First-principles data

PBEsol+U run on Eu2H3Cl in P-3m1 finished: highest polar longitudinal frequency = 1101 cm-1
HSE06+SOC run on tetragonal ordered Mg0.25Hg0.75Se in I-42m, No. 121 finished: undoped conductivity over relaxation time (600 K) = 0.0050 ×10¹⁸ per Ω m s, undoped conductivity over relaxation time (900 K) = 0.083 ×10¹⁸ per Ω m s
r2SCAN+SOC run on LaInGeS4 in P21, electrons finished: Seebeck coefficient at 600 K (doping 1e+18 per cm³) = -650 μV/K, Seebeck coefficient at 600 K (doping 1e+19 per cm³) = -452 μV/K, Seebeck coefficient at 600 K (doping 1e+20 per cm³) = -256 μV/K, Seebeck coefficient at 600 K (doping 1e+21 per cm³) = -72 μV/K
HSE06+SOC run on cubic In2Si2O7 (indium disilicate) in Fd-3m, No. 227, free carriers (electrons) finished: Seebeck coefficient at 900 K (doping 1e+18 per cm³) = -489 μV/K, Seebeck coefficient at 900 K (doping 1e+19 per cm³) = -294 μV/K, Seebeck coefficient at 900 K (doping 1e+20 per cm³) = -122 μV/K
r2SCAN+SOC run on Ru4Al3B2 in P4/mmm, holes (remark: The undoped crystal's own electrons and holes change the coefficient by 10 μV/K or more up to 10²¹ per cm³ at 300 K, up to 10²¹ at 600 K and up to 10²¹ at 900 K, and the second set's often at heavier doping and lower temperature too. Those values hang on the overlap, and on giving electrons and holes the same relaxation time. r2SCAN can close a real gap. HSE06 gives these bands no gap) finished: highest power factor over relaxation time (300 K) = 0.0017 ×10¹⁰ W/(m K² s), highest power factor over relaxation time (600 K) = 0.25 ×10¹⁰ W/(m K² s), highest power factor over relaxation time (900 K) = 0.95 ×10¹⁰ W/(m K² s)
r2SCAN+SOC run on monoclinic MgCa2Li4Si2N6 in C2/m, No. 12, free carriers (electrons) finished: Seebeck coefficient at 300 K (doping 1e+18 per cm³) = -506 μV/K, Seebeck coefficient at 300 K (doping 1e+19 per cm³) = -310 μV/K, Seebeck coefficient at 300 K (doping 1e+20 per cm³) = -135 μV/K, Seebeck coefficient at 300 K (doping 1e+21 per cm³) = -67 μV/K
DFT (r2SCAN) run on Sr2ZnO3 in Pnma finished: mean on site force constant (Sr) = 130 N/m, mean on site force constant (Zn) = 176 N/m, mean on site force constant (O) = 128 N/m
DFT (r2SCAN) run on trigonal BiB2O5H in P3_1, No. 144 finished: elastic constant (C15) = -1.4 GPa
HSE06+SOC run on trigonal CaSiTeO6 in P312, No. 149, free carriers (electrons) finished: Seebeck coefficient at 600 K (doping 1e+18 per cm³) = -511 μV/K, Seebeck coefficient at 600 K (doping 1e+19 per cm³) = -315 μV/K, Seebeck coefficient at 600 K (doping 1e+20 per cm³) = -138 μV/K, Seebeck coefficient at 600 K (doping 1e+21 per cm³) = -38 μV/K
r2SCAN+rVV10 run on cubic ordered In0.875Ga0.125P in F-43m, No. 216, calculated at 600 K finished: lattice thermal conductivity = 17 W/(m K), isotopically pure lattice thermal conductivity = 17 W/(m K), lattice thermal conductivity in 100 nm grains = 6.5 W/(m K), lattice thermal diffusivity = 10 mm²/s, isochoric heat capacity = 1.63 MJ/(m³ K), heat capacity weighted anharmonic linewidth percent of frequency = 0.87
HSE06+SOC run on tetragonal BeGeSb2 in I-42d, No. 122 finished: undoped Seebeck coefficient (300 K) = 60 μV/K, undoped Seebeck coefficient (600 K) = 45 μV/K, undoped Seebeck coefficient (900 K) = 37 μV/K
DFT (r2SCAN) run on tetragonal Sn2TiO6 in P4_2/mnm, No. 136 finished: rms displacement along one axis at 298 K (Ti) = 0.063 Å, rms displacement along one axis at 298 K (Sn) = 0.056 Å, rms displacement along one axis at 298 K (O) = 0.072 Å
DFT (r2SCAN) run on orthorhombic MgB7 (magnesium heptaboride) in Imma, No. 74 finished: rms displacement along one axis at 0 K (Mg) = 0.061 Å, rms displacement along one axis at 0 K (B) = 0.050 Å
r2SCAN+SOC run on tetragonal Bi2OSe2 in P4/nmm, No. 129, p-type conduction (remark: The undoped crystal's own electrons and holes change the coefficient by 10 μV/K or more up to 10¹⁹ per cm³ at 600 K and up to 10²⁰ at 900 K, and the second set's often at heavier doping and lower temperature too. Those values, of which some even have their sign reversed, hang on the gap, and on giving electrons and holes the same relaxation time. r2SCAN usually makes a gap too narrow. HSE06 gives these bands a gap of 0.48 eV) finished: Seebeck coefficient at 300 K (doping 1e+18 per cm³) = 472 μV/K, Seebeck coefficient at 300 K (doping 1e+19 per cm³) = 275 μV/K, Seebeck coefficient at 300 K (doping 1e+20 per cm³) = 90 μV/K, Seebeck coefficient at 300 K (doping 1e+21 per cm³) = 60 μV/K
r2SCAN+rVV10 run on tetragonal TaCuAg2Te4 in P-42m, No. 111 finished: rms displacement at 298 K (Te, c) = 0.123 Å, rms displacement at 298 K (Te, perpendicular to c) = 0.127 Å
PBEsol+SOC run on tetragonal Ir2MgSrSi in P4/nmm, No. 129 finished: plasma energy = 3.1 eV, root mean square Fermi speed = 0.50 ×10⁶ m/s, coupling weighted logarithmic mean phonon energy = 16 meV, coupling weighted root mean square phonon energy = 24 meV, lambda times mean square phonon energy = 96 meV², phonon energy below which half of lambda lies = 14 meV
DFT (r2SCAN) run on orthorhombic BeZnSe2 in Pmn2_1, No. 31, calculated at 600 K finished: lattice thermal conductivity = 7.9 W/(m K), isotopically pure lattice thermal conductivity = 8.1 W/(m K), lattice thermal conductivity in 100 nm grains = 4.4 W/(m K), lattice thermal diffusivity = 3.9 mm²/s, isochoric heat capacity = 2.02 MJ/(m³ K), heat capacity weighted anharmonic linewidth percent of frequency = 1.8
r2SCAN+U run on CaNiF6 in R-3 finished: rms displacement at 298 K (Ca, c) = 0.121 Å, rms displacement at 298 K (Ca, perpendicular to c) = 0.140 Å, rms displacement at 298 K (Ni, c) = 0.096 Å, rms displacement at 298 K (Ni, perpendicular to c) = 0.111 Å, rms displacement at 298 K (F, c) = 0.160 Å, rms displacement at 298 K (F, perpendicular to c) = 0.159 Å
r2SCAN and r2SCAN+rVV10 run on BaSnTe2 in P21/c finished: highest polar longitudinal frequency = 158 cm-1
r2SCAN+rVV10 and r2SCAN run on 3R-molybdenum ditelluride (remark: signs depend on the cell's orientation) finished: piezoelectric strain coefficient (d15) = 0.4 pC/N, piezoelectric strain coefficient (d22) = -6.5 pC/N, piezoelectric strain coefficient (d31) = -0.3 pC/N, piezoelectric strain coefficient (d33) = 3.2 pC/N
r2SCAN+U and HSE06 run on eldfellite-type NaVS2O8 finished: highest polar longitudinal frequency = 1322 cm-1
r2SCAN+SOC run on CaCu4P2 in P42/mnm (remark: The undoped crystal's own electrons and holes change the coefficient by 10 μV/K or more up to 10²¹ per cm³ at 300 K, up to 10²¹ at 600 K and up to 10²¹ at 900 K, and the second set's often at heavier doping and lower temperature too. Those values, of which some even have their sign reversed, hang on the overlap, and on giving electrons and holes the same relaxation time. r2SCAN can close a real gap) finished: undoped Seebeck coefficient (300 K) = -5 μV/K, undoped Seebeck coefficient (600 K) = -9 μV/K, undoped Seebeck coefficient (900 K) = -16 μV/K
DFT (r2SCAN) run on M-dysprosium tantalate (remark: without LO-TO splitting) finished: top optical phonon = 822 cm⁻¹
r2SCAN+U run on trigonal MnMgTeO6 in P312, No. 149, calculated at 300 K finished: median free path (heat carriers) = 50 nm, median speed (heat carriers) = 3.7 km/s, median lifetime (heat carriers) = 11 ps